Calculated properties

r2SCAN meta-GGA predicts that AlB₂N₂P [I-4m2] (-3% strain applied along the [110] axis) (remark: doubtful) has a c-axis phonon thermal conductivity κ_ph at room temperature of 48.13 W m-1 K-1.

r2SCAN+D3(BJ) predicts that Cs3H2F [Immm] has a total (electronic + ionic) dielectric constant of 8.6.

LDA+U predicts that K₂NaVO₈ [I-42m] has a hole effective mass (harmonic mean over directions) of 2.790 mₑ.

r2SCAN meta-GGA predicts that MnP-type vanadium(II) sulfide (biaxial ε_∥ = +1%, (001) plane) (remark: without LO-TO splitting) has an ω_max(Γ) of 397 cm⁻¹.